First-principles data

[r2SCAN] sinoite (Si2N2O), Mg hopping between interstitial positions, path: the lowest for long-range travel along one line, charge +2 (remark: not checked against measurements): lowest principal value of the migration dipole tensor, P_saddle − ⟨P_ground⟩ with the ground state averaged over its orientations (positive when it dilates the lattice) = 2.1 eV, intermediate principal component of the activation elastic dipole, saddle point minus orientation-averaged ground state (positive if it expands the crystal) = 7.5 eV, ΔP_max, largest principal elastic dipole of the transition state after subtracting the orientation-averaged ground-state dipole (positive for dilatation of the crystal) = 13.9 eV
[harmonic transition-state theory on r²SCAN+rVV10//rev-vdW-DF2] splitting of Co(CO)3* into co-products Co(CO)2* and CO* on the (0001) face of cobalt (remark: the same calculation in rev-vdW-DF2 missed its lab check on barriers; the program warned about an electronic state): log10 of the site-normalized backward rate constant in s⁻¹ at unit coverages, 300 °C = 11.1